| Formula | Space group | Theory | Result |
|---|---|---|---|
| Zr<sub>6</sub>RuIn<sub>2</sub> | P-62m | WC | mean density of states in a window of roughly ±0.2 eV centred on E<sub>F</sub> 1.217 states/eV per atom |
| MgPtPdAl | F-43m | DFT-LDA | mean density of states in a window of roughly ±0.2 eV centred on E<sub>F</sub> 0.376 states/eV per atom; average Fermi velocity 8.761 10⁵ m/s |